At the r2SCAN with half a core hole level, an O atom (neighbours Ga at 1.85 Å (which has 4 O), Zn at 1.90 Å (4 O), Ga at 2.09 Å (5 O); 3.48 Å from the defect) at an O vacancy (charge +2; the missing O was bonded to 3 Ga; nearest metals Ga at 1.7 Å, Ga at 1.9 Å, Zn at 3.1 Å, Zn at 3.3 Å and Ga at 3.4 Å) in amorphous 1:3:2 indium-gallium-zinc oxide (1 eV smearing, energy calibration from the experimental ZnO peak position) (remark: not checked against measurements; a learned potential made the glass; includes a lasting rearrangement of the glass) shows a X-ray absorption cross-section σ at O K-edge peak 1 of 3 of 0.90 Mb, a maximum cross-section σ_max of O K-edge absorption peak 2 of 3 of 1.18 Mb and an absolute height of the 3rd of 3 oxygen K-edge absorption peaks of 0.52 Mb.
At the LC-ωPBE-D3(BJ)/SMD//B3LYP-D4 level, the aqueous reaction H9FN6Si4 (SMILES F[Si]12N[SiH]3N[SiH](N[SiH](N3)N1)N2) + H3PO4 → H12FN6O4PSi4 (SMILES N[SiH]1N[SiH]2N[SiH](N1)N[Si](F)(OP(=O)(O)O)N2) (undissociated molecules at 1 mol/L in pure water, no explicit solvent) (remark: checked against only a few measurements) shows a change in Gibbs energy on reaction at 25 °C of -144.0 kJ mol⁻¹.
According to r2SCAN+rVV10, a free-standing Hf0.5Zr0.5O2 slab (parent phase: monoclinic P21/c, orientation: (010), cation layers: 6) (hafnium and zirconium occupying alternate planes, 1 HF added to each face of the 27 Å² cell) (remark: not checked against measurements) has a ⟨q_Bader⟩ of cations in cation layer 1 (surface layer = 1, average of both faces) of 2.67 e, a ⟨q_Bader⟩ of cations in cation layer 2 (surface layer = 1, average of both faces) of 2.66 e and a ⟨q_Bader⟩ of cations in cation layer 3 (surface layer = 1, average of both faces) of 2.66 e.
According to LAK on r2SCAN geometries, an In atom (bonded to 4 O and 1 H; to 5 O without the defect; 1.97 Å from the defect) at an O vacancy holding one H (charge +1; as H on metal; the missing O was bonded to 3 In; nearest metals In at 2.2 Å, In at 2.2 Å, In at 3.0 Å, Zn at 3.2 Å and In at 3.7 Å) in InGaZnO4 (amorphous, low density, 4.75 g/cm³) (remark: such values missed their lab check, which had only other elements; a learned potential made the glass) has a ¹¹⁵In nuclear quadrupole coupling constant (C_Q) of 221 MHz.
At the r2SCAN+rVV10 level, Al_Mo in free-standing monolayer 2H-MoS2 (remark: such values missed their lab check) shows a (0/+) CTL above the VBM of -0.13 eV, a (0/+) CTL below the CBM of 1.90 eV, a position of the +1/0 defect transition level relative to E_vac of -6.29 eV, a (-/0) CTL above the VBM of 1.03 eV, a (-/0) CTL below the CBM of 0.73 eV and a position of the 0/-1 defect transition level relative to E_vac of -5.13 eV.
At the rev-vdW-DF2 level, Zr(NMe2)4 adsorbed on bare W(110) (intact molecule, surface coverage 0.88 nm^-2) (remark: the same calculation in r2SCAN+rVV10 missed its lab check; at best metastable, as a reacted form is lower in r2SCAN+rVV10) shows an energy of adsorption, negative when adsorption is favorable of -3.63 eV.
According to rev-vdW-DF2, an adlayer of (CH3)3CN on Si-terminated Mo5Si3(110) (1.68 nm² cell) (remark: not checked against measurements; the surface itself rearranges; a forced packing, past saturation) has an average formation energy ΔE_form per adsorbed species at 4.8 adsorbates/nm², with gaseous CH4, NH3 and H2 as references of 2.71 eV.
At the rev-vdW-DF2//PBE0-D3(BJ) level, the gas-phase reaction Zr(CH3O)(MeCp)2(CH3) → Zr(cyclo[C(CH2)CHCHCHCH])(MeCp)(CH3) + CH3OH (remark: not checked against measurements) shows a ΔHr(T = 298 K) of 217.8 kJ mol⁻¹.
According to PBE0-D3(BJ)/SMD//B3LYP-D4, Si–O bond cleavage in the gallium silicate cluster model Si(OH)3–OGa(OH)2(H2O) by F⁻ in aqueous solution (3 extra explicit H2O, [etchant] = 1 M, associative pathway) (remark: this method missed its lab check; the change with temperature is unreliable; a lower path may exist; the metal has fewer neighbors than in many solids, so may react far more easily than its film; the metal may hold too few waters; forms with a further bridge, which can be much lower, were left out) has a common logarithm of the transition-state theory (TST) rate per bond per second in 1 molar etchant at 80 °C of 1.7.
At the HSE06 + transition-state theory with a kT/h prefactor level, a Si dangling bond (backed by three Si, a centre of the Pb family) near the interface of SiO2 on fully strained Si0.75Ge0.25(110) (a∥ = a_Si) (0.9 Å into the Si0.75Ge0.25 from interface 1, total charge 0, reaction: Si• + H2 → Si-H + H) (remark: one path at one site in one model; the released atom ends up bonded, not free; the reactants have a lower arrangement; this method missed its lab check) shows a base-10 logarithm of the zero-point-corrected forward rate in s⁻¹ at 125 °C of 2.9 and a base-10 logarithm of the zero-point-corrected forward rate in s⁻¹ at 400 °C of 7.2.
At the r2SCAN + Boltzmann transport level, hexagonal VSi2 (remark: this method missed its lab check) shows a phonon-limited electrical resistivity along a at 295 K of 69.7 micro-ohm cm, a c-axis phonon-limited resistivity at 295 K of 33.3 micro-ohm cm and a direction-averaged phonon-limited resistivity at 295 K of 51.1 micro-ohm cm.
At the r2SCAN level, monoclinic (P21/c) HfO2 with La on 12.5% of the cation sites and compensating vacancies on 3.12% of the O sites (clamped to the polar phase's (001) plane at -2% biaxial strain, in its own lowest orientation, one quasi-random Hf28La4O62 cell) (remark: not checked against measurements) shows a tr(ε^S)/3 (static, relative) of 18.8, an out-of-plane static dielectric constant (constant strain, long axis parallel to the film normal, twofold axis perpendicular to it) of 16.8, a tr(ε∞)/3 of 4.52, a lowest eigenvalue of the clamped static dielectric tensor of 16.6, an ε2^S (static, ε1^S ≤ ε2^S ≤ ε3^S, principal values) of 18.9 and a largest principal static relative permittivity ε^S of 20.9.
According to rev-vdW-DF2//r2SCAN+rVV10, SiMe2(NMe2)2 adsorbed on bare monoclinic HfO2(-111) (intact molecule, surface coverage 0.76 nm^-2) (remark: not checked against measurements; at best metastable, as a reacted form is lower in r2SCAN+rVV10) has an energy of adsorption, negative when adsorption is favorable of -1.48 eV.
At the transition-state theory on r2SCAN+rVV10 level, the reaction [C3H8N]* + HfCp(NMe2)3 → NMe2* + [C3H8N]Hf(C5H5)(NMe2)2* (HfCp(NMe2)3 = (cyclopentadienyl)tris(dimethylamido)hafnium) at a full inhibitor layer of trimethylamine (bound by NMe3 → C3H8N* + ½ H2; 3.2 per nm²), less one molecule per cell, on Ru(0001) (clean surface) (1.57 nm² supercell, gas pressure 10 Pa) (remark: not checked against measurements; a product has no bond to the surface, and might desorb; an unconfirmed saddle; the product can fall back, so it assumes a further step that takes 1 s; with estimated vibrations) shows a log10 of the net turnover frequency in s⁻¹ at 150 °C, neglecting competing reactions of -17.2, a log10 of the net turnover frequency in s⁻¹ at 250 °C, neglecting competing reactions of -17.9 and a log10 of the net turnover frequency in s⁻¹ at 350 °C, neglecting competing reactions of -18.2.
At the a collision-limit estimate on ωB97M-V//PBE0-D3(BJ) with Lindemann falloff level, the gas-phase reaction Al(CH3CH(CH2)CH3)2Cl → Al(CH3CH(CH2)CH3)(CH3CHCH2)Cl + CH3 (remark: not checked against measurements) shows a lg(k_upper / s⁻¹) at 300 °C, 100 Pa of N2 of -10.5.
According to HSE06 + transition-state theory with a kT/h prefactor, a C dangling bond (three Si back bonds) near the interface of SiO2 with the polar faces of 4H-SiC (0.8 Å into the 4H-SiC from interface 2, the C face, (000-1), of 4H-SiC against SiO2, total charge 0, reaction: C-H + H2O → C-OH + H2) (remark: one path at one site in one model; an end point may not be fully relaxed; the reactants have a lower arrangement; not checked against measurements) has a base-10 logarithm of the zero-point-corrected forward rate in s⁻¹ at 125 °C of -63.3 and a base-10 logarithm of the zero-point-corrected forward rate in s⁻¹ at 400 °C of -31.9.